{"compound": "bare Al(111)", "system": "C atom (in CH3; bonded to 3 H, and to Al of the surface) of the adsorbed product of the step OMe* → O* + CH3* (earlier: OMe is adsorbed alone), coverage 0.91 per nm²", "method": "r2SCAN ΔSCF on r2SCAN+rVV10 geometries", "remark": "not checked against measurements; the product may have lower forms", "core-level C 1s binding-energy shift (relative to C bonded to 3 H and O in gaseous MeOH, after adding the adsorbate-free surface's work function) [eV]": -5.11, "initial-state part of the C 1s shift (relative to C bonded to 3 H and O in gaseous MeOH, after adding the adsorbate-free surface's work function) [eV]": -2.06, "final-state (screening) part of the C 1s shift (relative to C bonded to 3 H and O in gaseous MeOH, after adding the adsorbate-free surface's work function) [eV]": -3.05}
{"compound": "W atom inserted into amorphous GeSe", "system": "charge +1, Fermi level at the gap centre, ⟨lowest-energy site⟩ averaged over the simulation cells", "method": "PBEsol on r2SCAN geometries", "remark": "not checked against measurements; a learned potential made the glass", "solution energy relative to bulk W [eV]": 0.95, "insertion energy relative to an isolated W atom [eV]": -8.19}
{"compound": "slab of Ge(110) whose top-layer atoms are each capped with one H", "system": "etch step (*Ge)(*GeH)GeBr2 + HBr(g) → (*Ge)GeBr3 + *GeH2 (HBr breaking the Ge-Ge chain bond; once the site has reacted with 1 HBr), in-plane cell area of 1.36 nm²", "method": "r2SCAN+rVV10", "remark": "other bonds change too", "Ge-Br distance at the transition state (a bond that the reaction forms) [Å]": 3.47, "Ge-H distance at the transition state (a bond that the reaction forms) [Å]": 1.98, "scissile Br–H bond length in the transition structure [angstrom]": 1.55, "TS bond distance of the Ge–Ge bond cleaved in the reaction [angstrom]": 3.38}
{"compound": "a free-standing (201) film of 8 cation layers cut from antipolar orthorhombic (Pbca) Hf0.5Zr0.5O2", "system": "indexed on a 10.0 × 5.2 × 5.1 Å cell, Hf and Zr in alternate planes, with 6 H2O taken up on each face per 75 Å² cell", "method": "r2SCAN+rVV10", "remark": "not checked against measurements; some molecules are loosely bound and turn easily; sensitive to the arrangement of H", "⟨q_Bader⟩ of cations in cation layer 1 (numbered from the higher-E_vac side) [e]": 2.67, "⟨q_Bader⟩ of cations in cation layer 2 (numbered from the higher-E_vac side) [e]": 2.67, "⟨q_Bader⟩ of cations in cation layer 3 (numbered from the higher-E_vac side) [e]": 2.67, "⟨q_Bader⟩ of cations in cation layer 4 (numbered from the higher-E_vac side) [e]": 2.67, "⟨q_Bader⟩ of cations in cation layer 5 (numbered from the higher-E_vac side) [e]": 2.67, "⟨q_Bader⟩ of cations in cation layer 6 (numbered from the higher-E_vac side) [e]": 2.67}